First-principles data

[r2SCAN] Ge₂TiW (Pmm2): formation energy = -0.1 eV per atom
[r²SCAN+D3(BJ)] W2Re2SSe7 (Pm), +3.6% uniaxial strain along [100]: lattice constant a = 5.925 Å, lattice constant b = 3.210 Å, lattice constant c = 12.91 Å, density = 8.959 g/cm³, mean distance to the nearest neighbour = 2.480 Å, shortest distance from S to its first shell of neighbours = 2.371 Å
[EAM (force field)] CoCu₂NiTi₄ (P4mm), (110) biaxial strain, ε = +2.4%: energy relative to the unstrained cell = 10.56 meV/atom, mean in-plane stress, positive in tension = 4.570 GPa
[r2SCAN] Cd₆Se₅Te (P3m1): volume = 30 Å³ per atom
[PET-OMAD-S (machine-learned potential)] AlGaSb₂ (Ima2): bulk modulus = 48 GPa
[PW91] InMg (P4/mmm), (110) biaxial strain, ε = -1%: density of states within about 0.2 eV of the Fermi level = 0.410 states/eV per atom, mean Fermi velocity = 12.61 10⁵ m/s
[PBE] Fe3Pd (Pm-3m) (remark: not the ground state): density of states within about 0.2 eV of the Fermi level = 1.486 states/eV per atom, mean Fermi velocity = 2.724 10⁵ m/s, spin polarisation near the Fermi level = 13.31 %, largest spin moment on one atom = 2.196 μB
[PBEsol] rutile-type magnesium hydride: energy relative to the Pbcn structure = 2.10 meV/atom
[LDA] Cr₂SeTe (Amm2) (remark: doubtful: it includes the strain energy of another functional's geometry): formation energy = 0.0 eV per atom
[PBEsol] Ag₂AuSn₃ (Fmm2), -3% uniaxial strain parallel to [100]: density of states within about 0.2 eV of the Fermi level = 0.346 states/eV per atom, energy relative to the unstrained cell = 6.003 meV/atom, uniaxial stress, positive in tension = -3.093 GPa
[PET-OMat-S (machine-learned potential)] Co₂Zr (Fd-3m), (001) biaxial strain, ε = +1.5%: energy relative to the unstrained cell = 4.304 meV/atom, mean in-plane stress, positive in tension = 3.232 GPa
[PBE+U] ZrMo₂O₈ (zirconium molybdate), sheet, ε_yy = +3.2%, other strain components zero, y in-plane and ⊥ shortest lattice vector: ionization energy = 8.7 eV
[PBE] MgHgZnSe3 (P3m1) (remark: doubtful): density of states within about 0.2 eV of the Fermi level = 0.248 states/eV per atom
[MACE-MPA-0 (machine-learned potential)] CuNi₅Se₆ (R-3): volume = 16 Å³ per atom
[PET-OMAD-S (machine-learned potential)] CdPb₄Se₅ (I-4m2): formation energy = -0.3 eV per atom
[r2SCAN] CuRh2P2I2 (F-43m) (remark: doubtful: it includes the strain energy of another functional's geometry): formation energy = -0.2 eV per atom
[MACE-MPA-0 (machine-learned potential)] SrPbSc4O8 (Amm2): shear modulus (Hill average) = 65.32 GPa, Young's modulus (Hill average) = 167.7 GPa, Poisson's ratio (Hill average) = 0.284, longitudinal speed of sound in a polycrystal = 6.298 km/s, transverse speed of sound in a polycrystal = 3.460 km/s, elastic Debye temperature = 487.1 K
[MACE-MPA-0 (machine-learned potential)] CGe₂Se₆ (C222) (remark: doubtful: it relaxed to a cell whose proportions differ from the given one's by over 8%): volume = 33 Å³ per atom
[PBEsol] CCrHfN (P4/mmm): magnetic moment = 0.6 μB per atom
[PBE+D3(BJ)+SOC] rock-salt silver(I) bromide (Fm-3m): calculated smallest direct gap = 2.451 eV; vs experiment: AgBr (phase not stated): smallest direct gap = 4.44 eV (4.2 K, exciton peak plus binding energy, optical absorption)
[PBEsol] Cd6S5Se (P3m1): density = 4.986 g/cm³, mean distance to the nearest neighbour = 2.534 Å, lattice constant a = 4.156 Å, lattice constant c = 20.35 Å, mean distance from the Cd site to its 4 nearest neighbours = 2.545 Å
[PBEsol] A15 Mo3Ga (Pm-3n), +1.2% biaxial strain in the (110) plane: density of states within about 0.2 eV of the Fermi level = 0.458 states/eV per atom, energy relative to the unstrained cell = 5.409 meV/atom, mean in-plane stress, positive in tension = 5.099 GPa
[r2SCAN] HfNTi (Pmn2₁), +0.8% uniaxial strain parallel to [010]: density of states within about 0.2 eV of the Fermi level = 0.428 states/eV per atom, energy relative to the unstrained cell = 0.486 meV/atom, uniaxial stress, positive in tension = 1.016 GPa
[r2SCAN] CGeSi₂ (P-4m2), +2% uniaxial strain parallel to [110]: volume = 15 Å³ per atom
[LDA] HgTe₂Zn (P-4m2), (001) biaxial strain, ε = +0.5%: energy relative to the unstrained cell = 0.235 meV/atom, mean in-plane stress, positive in tension = 0.250 GPa
[PBEsol] ZnP₂O₆ (zinc metaphosphate) (Cc): shortest distance from O to its first shell of neighbours = 1.488 Å, longest distance from O to its first shell of neighbours = 1.615 Å
[LDA] Ba₄O₁₅PbSn₅ (P4/mmm): electron effective mass = 0.21 electron masses
[PBEsol] MoW (Ama2) (remark: doubtful): density of states within about 0.2 eV of the Fermi level = 0.427 states/eV per atom
[PET-OMat-S (machine-learned potential)] IrNiSi₂ (Pmc2₁): formation energy = -0.6 eV per atom
[SCAN] As₂GaIn₂N (Imm2): calculated band gap = 0.0 eV
[r2SCAN] Ba2YV3O8 (Cmmm): magnetic moment = 0.4 μB per atom
[PBE] Cd₂MgTe₄Zn (Cm): hole mass (harmonic mean over directions) = 0.217 m_e, shear modulus (Hill average) = 14.03 GPa, Young's modulus (Hill average) = 37.62 GPa, Poisson's ratio (Hill average) = 0.341, longitudinal speed of sound in a polycrystal = 3.382 km/s